Calculated properties

We ran r²SCAN+D4 on Al4Se3S [P3m1] and found that its direction-averaged hole mass mh (harmonic mean) is 0.569 m0.

When Ga2Al2SnO8 [C2/m] is calculated with HSE06@PBE, the calculated Eg^dir is 4.648 eV.

We ran DFT (LDA) on a 2D sheet of YCl3 (remark: doubtful) and found that its direction-averaged hole mass mh (harmonic mean) is 1.391 m0.

We ran r²SCAN+rVV10 on BiSbTe3 [R3m] and found that its calculated VBM–CBM gap is 0.23 eV.

When Ni3Zn [Pm-3m] is calculated with DFT-PBE, the net spin moment is 0.31 μB/atom.

We ran DFT (LDA) on CuGeO2 [Cmc21] and found that its density of states within about 0.2 eV of the Fermi energy is 0.318 states/eV per atom.

When Sc5InN6 [P2/m] (+1.6% biaxial strain in the (001) plane) is calculated with MACE-MPA-0 (machine-learned potential), the strain-induced change in total energy is 8.201 meV atom⁻¹ and the mean in-plane stress (negative in compression) is 6.829 GPa.

When Sn2GePb5 [Pmm2] (+1% biaxial strain in the (001) plane) is calculated with DFT-PBEsol, the calculated VBM–CBM gap is 0.00 eV.

When NiCu2Al [R-3m] (+2.25% uniaxial strain along [0001]) is calculated with DFT-PBEsol, the unit-cell edge length a is 2.593 Å, the c is 24.89 Å, the crystallographic density Dx is 7.311 g/cm^3, the average nearest-neighbor distance is 2.532 Å, the distance from copper to the closest atom in its first coordination shell is 2.512 Å and the d_max from Cu to its first coordination shell is 2.605 Å.

When WMoRu6 [P-6m2] (+2% uniaxial strain along [0001]) is calculated with PET-OMAD-S (machine-learned potential), the strain-induced change in total energy is 8.031 meV atom⁻¹ and the longitudinal stress in uniaxial tension (+) or compression (−) is 9.232 GPa.

We ran PBE0 on BaSrTi2O6 [P4/mmm] (+0.5% uniaxial strain along [001]) and found that its calculated VBM–CBM gap is 3.99 eV. Experiment gives Ba0.5Sr0.5TiO3 (alloy, Pm-3m) an optical gap of 3.2 eV (film, spin-coated at 8000 rpm on Si(100), annealed 850 C, reflectance Tauc plot).

We ran MACE-MPA-0 (machine-learned potential) on RhCo3Pt [R3m] (+1.6% biaxial strain in the (0001) plane) and found that its volume per atom is 13.2 Å³/atom.

We ran DFT (r2SCAN) on YSc2N3 [P-3m1] and found that its electron effective mass is 0.22 m0.

We ran DFT (r2SCAN) on Ta3Mo3N4 [P4mm] (+1% uniaxial strain along [110]) (remark: without LO-TO splitting) and found that its maximum zone-center phonon frequency (no LO-TO splitting) is 617 1/cm.

We ran DFT-PBEsol on Fe2CoNiB4 [Pm] (-1% biaxial strain in the (100) plane) and found that its volume per atom is 7.6 Å³/atom.

We ran r²SCAN+rVV10 on A15 V3Ge [Pm-3n] (-1.5% biaxial strain in the (001) plane) and found that its density of states within about 0.2 eV of the Fermi energy is 1.268 states/eV per atom.

When Zn2SeTe [P2] is calculated with Stillinger-Weber (force field) (remark: doubtful: it relaxed to a cell whose proportions differ from the given one's by over 8%), the K0 is 93 GPa.

We ran SCAN on rocksalt SnP [Fm-3m] (remark: without LO-TO splitting) and found that its maximum zone-center phonon frequency (no LO-TO splitting) is 125 1/cm.

We ran DFT (r2SCAN) on Ga2CS [P3m1] (+2% biaxial strain in the (0001) plane) and found that its strain-induced change in total energy is 10.70 meV atom⁻¹ and its mean in-plane stress (negative in compression) is 5.140 GPa.

When CsSr2AsI2 [P-6m2] is calculated with rSCAN, the direction-averaged hole mass mh (harmonic mean) is 0.964 m0.

We ran DFT-PBEsol on VNbO4 [Cmmm] and found that its density of states within about 0.2 eV of the Fermi energy is 0.564 states/eV per atom, its spin polarisation of the electronic states near the Fermi level is 82.67 % and its highest spin moment of any atom is 1.486 μB.

When MgSnO2 [P4mm] is calculated with MACE-MPA-0 (machine-learned potential) (remark: doubtful: it includes the strain energy of another functional's geometry), the E_f is -1.93 eV atom⁻¹.

When κ-Fe3AlC [Pm-3m] is calculated with PET-OMat-S (machine-learned potential), the volume per atom is 10.4 Å³/atom.

We ran PET-OMAD-S (machine-learned potential) on WMo2Si6 [C222] (-4.5% uniaxial strain along [010], other dimensions held) and found that its lowest zone-center optical phonon frequency (negative if imaginary) is 170.2 1/cm.

We ran DFT-PBEsol on In3AlGa2As6 [P31m] and found that its single-crystal elastic constant C44 is 25.92 GPa, its VRH Poisson's ratio is 0.281, its Vickers hardness (empirical model) is 4.712 GPa, its speed of sound (longitudinal, polycrystalline) is 4.421 km s⁻¹, its polycrystalline transverse sound velocity is 2.442 km s⁻¹ and its Debye temperature derived from elastic moduli is 275.6 K.

We ran DFT-PBE on InGa3N4 [Pm] (+1% uniaxial strain along [010]) (remark: doubtful) and found that its mean clamped-ion dielectric constant is 7.731 and its long-wavelength index of refraction (isotropic average) is 2.780.

When Ga3AlN4 [P-43m] (+1% uniaxial strain along [111]) is calculated with DFT-PBE, the calculated VBM–CBM gap is 2.08 eV. Experimentally, Al0.25Ga0.75N (alloy, amorphous) has an optical gap of 4.1 eV (film, from transmission cutoff near 300 nm, UV-visible transmission).

When ZnCdSn2O6 [R3] is calculated with PBE+D3(BJ), the direction-averaged hole mass mh (harmonic mean) is 2.707 m0.

We ran PET-MAD-S 1.6 (machine-learned potential) on In7CCl12 [R-3] and found that its single-crystal elastic constant C44 is 7.89 GPa.

When RbGaO2 [Fd-3m] (-1% biaxial strain in the (001) plane) is calculated with HSE06@PBE, the calculated Eg^dir is 4.292 eV.

We ran DFT-PBEsol on Cs2AgYF6 [Fm-3m] and found that its crystallographic density Dx is 4.952 g/cm^3, its average nearest-neighbor distance is 2.402 Å, its unit-cell edge length a is 9.179 Å and its average nearest-neighbor distance at the 2-coordinate F site is 2.295 Å.

We ran Stillinger-Weber (force field) on HgCd2SeTe2 [P3m1] (remark: without LO-TO splitting) and found that its maximum zone-center phonon frequency (no LO-TO splitting) is 238 1/cm.